Calculated properties

[r²SCAN] Al9Ca3Cu2 [Immm, no. 71]: energy width ΔE of the hyperbolic window = 0.00 eV, average interband dielectric loss factor ε″ over the 800–2500 nm band = 38
[r²SCAN] Pd3RhSn4Sr2 [P-4m2, no. 115]: energy width ΔE of the hyperbolic window = 0.00 eV, average interband dielectric loss factor ε″ over the 800–2500 nm band = 35
[r²SCAN] AgIn2Mg [R-3m, no. 166]: energy width ΔE of the hyperbolic window = 0.00 eV, average interband dielectric loss factor ε″ over the 800–2500 nm band = 64
[r²SCAN] SrCu2In5 [Immm]: energy width ΔE of the hyperbolic window = 0.00 eV, average interband dielectric loss factor ε″ over the 800–2500 nm band = 49
[r²SCAN] Ca3InZn8 [R3m, no. 160]: energy width ΔE of the hyperbolic window = 0.00 eV, average interband dielectric loss factor ε″ over the 800–2500 nm band = 68
[r2SCAN+rVV10] BaCaGaIr [R3m, no. 160]: energy width ΔE of the hyperbolic window = 0.00 eV, average interband dielectric loss factor ε″ over the 800–2500 nm band = 36
[r²SCAN] BaMg2Zn3 [Cmcm]: energy width ΔE of the hyperbolic window = 0.00 eV, average interband dielectric loss factor ε″ over the 800–2500 nm band = 44
[r²SCAN] Al5Cu6Y [Fddd, no. 70]: energy width ΔE of the hyperbolic window = 0.00 eV, average interband dielectric loss factor ε″ over the 800–2500 nm band = 45
[r²SCAN] AlPd4YZn2 [R-3m, no. 166]: energy width ΔE of the hyperbolic window = 0.00 eV, average interband dielectric loss factor ε″ over the 800–2500 nm band = 29
[r²SCAN] Cu8Pd3Y [P3m1, no. 156]: energy width ΔE of the hyperbolic window = 0.00 eV, average interband dielectric loss factor ε″ over the 800–2500 nm band = 43
[r²SCAN] Au4In3Sn [Pmm2]: energy width ΔE of the hyperbolic window = 0.00 eV, average interband dielectric loss factor ε″ over the 800–2500 nm band = 60
[r²SCAN] SrMgAu2Si [I-4m2]: energy width ΔE of the hyperbolic window = 0.00 eV, average interband dielectric loss factor ε″ over the 800–2500 nm band = 24
[r²SCAN] Sc5In2 [R-3m]: energy width ΔE of the hyperbolic window = 0.00 eV, average interband dielectric loss factor ε″ over the 800–2500 nm band = 33
[r²SCAN] In3Sc2Sr [P4/mmm, no. 123]: energy width ΔE of the hyperbolic window = 0.01 eV, average interband dielectric loss factor ε″ over the 800–2500 nm band = 36
[r²SCAN] Gd5Ga3 [P4/ncc]: energy width ΔE of the hyperbolic window = 0.00 eV, average interband dielectric loss factor ε″ over the 800–2500 nm band = 38
[r²SCAN] Mg6Rh5Ir [Immm]: energy width ΔE of the hyperbolic window = 0.00 eV, average interband dielectric loss factor ε″ over the 800–2500 nm band = 15
[r2SCAN+rVV10] Ca3GaP [Pnma]: energy width ΔE of the hyperbolic window = 0.65 eV, average interband dielectric loss factor ε″ over the 800–2500 nm band = 12
[r²SCAN] Cu3Ga4IrY2 [P-4m2, no. 115]: energy width ΔE of the hyperbolic window = 0.00 eV, average interband dielectric loss factor ε″ over the 800–2500 nm band = 43
[r²SCAN] Ca2Cu3PdSn4 [P-4m2, no. 115]: energy width ΔE of the hyperbolic window = 0.00 eV, average interband dielectric loss factor ε″ over the 800–2500 nm band = 32
[r²SCAN] AlC2Nb4S [P-6m2, no. 187]: energy width ΔE of the hyperbolic window = 0.09 eV, average interband dielectric loss factor ε″ over the 800–2500 nm band = 44
[r²SCAN] Ca2InSn [P4/mmm, no. 123]: energy width ΔE of the hyperbolic window = 0.00 eV, average interband dielectric loss factor ε″ over the 800–2500 nm band = 23
[r²SCAN] Al2HfO9Sr3 [P-3m1, no. 164]: energy width ΔE of the hyperbolic window = 0.00 eV, average interband dielectric loss factor ε″ over the 800–2500 nm band = 3.6
[r²SCAN] NNi2Ti6 [C2/m, no. 12]: energy width ΔE of the hyperbolic window = 0.00 eV, average interband dielectric loss factor ε″ over the 800–2500 nm band = 44
[r²SCAN] OSn2Zr6 [P4/mnc, no. 128]: energy width ΔE of the hyperbolic window = 0.00 eV, average interband dielectric loss factor ε″ over the 800–2500 nm band = 44